Computed values

formula	space group	theory	result
Cu₁₀Si₃	P6₃/m, #176	r2SCAN	reflection dip wavelength λ_dip 420 nm; R at the reflectance dip 50 %
Rh₃V	P6₃/mmc, #194	r2SCAN	bare plasma frequency ωpl 5.08 eV; root-mean-square Fermi velocity 4.83 ×10⁵ m/s; product of electrical resistivity ρ and carrier mean free path λ 9.67 ×10⁻¹⁶ Ω m²; minimum plasma energy ħω_p 4.96 eV; maximum plasma frequency 5.31 eV; figure of merit ρλ along the optimal transport axis 8.96 ×10⁻¹⁶ Ω m²
PdNiY₂O₆	P2₁/c, #14	r²SCAN+U	theoretical VBM–CBM gap 1.81 eV
AlHBr₄	C2/c, #15	r²SCAN+rVV10 shifted to the HSE06 gap	n (E ∥ b, λ = 589 nm) 1.79; n (λ = 589 nm, E at 27° to c) 1.81; refractive index at 589 nm in a direction 31° from the a axis 2.01